[r²SCAN] Cu2SrS2 (1 0 0) in #62, outermost layer S, subsurface 2 Sr and, on the other side, outermost layer Cu, subsurface Cu and S: average surface energy = 0.77 J m-2, offset of occupied surface levels above the VB edge = 0.66 eV, mean direction-averaged surface stress (tensile positive) = -0.1 N/m
[r2SCAN+U] Ag2Co3P4O14 (0 0 1) in #2, outermost layer O, subsurface Ag: local magnetic moment of the topmost Co atoms = 2.67 μB